We ran r2SCAN+U on NaPuMoO$_8$S (I$\bar{4}$, no. 82) and found that its d$_{NN}$(S–O) is 1.49 Å, its d$_{NN}$(Mo–O) is 1.77 Å, its d$_{NN}$(Pu–O) is 2.39 Å and its d$_{NN}$(Na–O) is 2.48 Å. When NaTlCa2O4 (Imma) is calculated with DFT-r2SCAN, the d$_{NN}$(Tl–O) is 2.21 Å, the d$_{NN}$(Ca–O) is 2.30 Å and the d$_{NN}$(Na–O) is 2.32 Å. When In$_2$PrRbBr$_6$ (R3, no. 146) is calculated with r2SCAN+rVV10, the d$_{NN}$(Pr–Br) is 2.90 Å, the d$_{NN}$(In–Br) is 3.14 Å and the d$_{NN}$(Rb–Br) is 3.29 Å. When Zr4Mn3Ir (P2/m) is calculated with DFT-r2SCAN, the d$_{NN}$(Zr–Ir) is 2.81 Å and the d$_{NN}$(Zr–Mn) is 2.81 Å. When PtScAs (P$\bar{6}$2m, no. 189) is calculated with DFT-r2SCAN, the d$_{NN}$(Pt–As) is 2.50 Å and the d$_{NN}$(Sc–As) is 2.74 Å. We ran DFT-r2SCAN on MgRb$_2$HF$_3$ (Immm, no. 71) and found that its d$_{NN}$(Mg–F) is 2.00 Å, its d$_{NN}$(Mg–H) is 2.02 Å and its d$_{NN}$(Rb–F) is 2.85 Å. When AgCrGeS3 (Cmcm) is calculated with DFT-r2SCAN, the d$_{NN}$(Cr–S) is 2.40 Å, the d$_{NN}$(Ge–S) is 2.40 Å and the d$_{NN}$(Ag–S) is 2.44 Å. We ran DFT-r2SCAN on CaPtO3 (Pnma) and found that its d$_{NN}$(Pt–O) is 2.03 Å and its d$_{NN}$(Ca–O) is 2.26 Å. We ran DFT-r2SCAN on RuNbLa (P4/nmm, no. 129) and found that its d$_{NN}$(Nb–Ru) is 2.58 Å and its d$_{NN}$(La–Ru) is 3.01 Å. We ran DFT-r2SCAN on Hg$_2$YKF$_8$ (Pmmm, no. 47) and found that its d$_{NN}$(Y–F) is 2.24 Å, its d$_{NN}$(Hg–F) is 2.29 Å and its d$_{NN}$(K–F) is 2.51 Å. We ran r2SCAN+rVV10 on In6BrCl5 (C2/m) and found that its d$_{NN}$(In–Cl) is 2.91 Å and its d$_{NN}$(In–Br) is 3.09 Å. When GaSr (Pnma, no. 62) is calculated with DFT-r2SCAN, the Ga–Ga nearest-neighbor distance is 2.60 Å and the d$_{NN}$(Sr–Ga) is 3.34 Å. When ScPdAuZn (F-43m) is calculated with DFT-r2SCAN, the d$_{NN}$(Pd–Zn) is 2.78 Å, the d$_{NN}$(Sc–Au) is 2.78 Å and the d$_{NN}$(Sc–Pd) is 2.78 Å. When Tc$_2$Lu$_5$O$_{12}$ (C2/m, no. 12) is calculated with DFT-r2SCAN, the d$_{NN}$(Tc–O) is 1.93 Å and the d$_{NN}$(Lu–O) is 2.15 Å. We ran r2SCAN+U on Mn$_3$Zn$_2$O$_8$ (Pmn2$_1$, no. 31) and found that its d$_{NN}$(Mn–O) is 1.85 Å and its d$_{NN}$(Zn–O) is 1.93 Å. When Zn$_4$CuPt$_3$La$_2$ (P$\bar{4}$m2, no. 115) is calculated with DFT-r2SCAN, the d$_{NN}$(Cu–Zn) is 2.49 Å, the d$_{NN}$(Pt–Zn) is 2.49 Å and the d$_{NN}$(La–Pt) is 3.20 Å. We ran DFT-r2SCAN on WNb$_6$Ta$_3$ (P2$_1$/m, no. 11) and found that its d$_{NN}$(Nb–W) is 2.78 Å, its Nb–Nb nearest-neighbor distance is 2.81 Å and its d$_{NN}$(Ta–Nb) is 2.83 Å. When Ni$_2$RbTe$_3$ (P$\bar{3}$m1, no. 164) is calculated with r2SCAN+rVV10, the d$_{NN}$(Ni–Te) is 2.50 Å and the d$_{NN}$(Rb–Ni) is 3.36 Å. When C$_{28}$H$_{20}$Cl$_6$FeN$_4$ (P$\bar{1}$, no. 2) is calculated with r2SCAN+rVV10, the d$_{NN}$(H–C) is 1.08 Å, the d$_{NN}$(N–C) is 1.32 Å, the C–C nearest-neighbor distance is 1.37 Å, the d$_{NN}$(C–Cl) is 1.77 Å and the d$_{NN}$(Fe–C) is 2.02 Å. We ran DFT-r2SCAN on AgCaP (P4/nmm, no. 129) and found that its d$_{NN}$(Ag–P) is 2.75 Å and its d$_{NN}$(Ca–P) is 2.94 Å. When ZnNi$_2$FeN (P4/mmm, no. 123) is calculated with DFT-r2SCAN, the d$_{NN}$(Fe–N) is 1.88 Å, the d$_{NN}$(Ni–N) is 1.88 Å and the d$_{NN}$(Ni–Zn) is 2.66 Å. When EuKGe$_2$O$_6$ (C2/c, no. 15) is calculated with DFT-r2SCAN, the d$_{NN}$(Ge–O) is 1.71 Å, the d$_{NN}$(Eu–O) is 2.26 Å and the d$_{NN}$(K–O) is 2.75 Å. When Zn$_3$ScY (C2/m, no. 12) is calculated with DFT-r2SCAN, the Zn–Zn nearest-neighbor distance is 2.59 Å, the d$_{NN}$(Sc–Zn) is 2.79 Å and the d$_{NN}$(Y–Zn) is 2.99 Å. When AuCoV$_6$ (Pm$\bar{3}$, no. 200) is calculated with DFT-r2SCAN, the V–V nearest-neighbor distance is 2.28 Å, the d$_{NN}$(V–Co) is 2.63 Å and the d$_{NN}$(V–Au) is 2.68 Å.